DFT results

1. Cs3OCl (Pnma, orthorhombic), (010)-oriented surface, thickness t = 6.7 Å: LDA conduction band minimum below the vacuum level 0.37 eV
2. ScCoSi (Pnma, orthorhombic): PET-OMat-S (machine-learned potential) cell volume per atom 14.6 Å^3/atom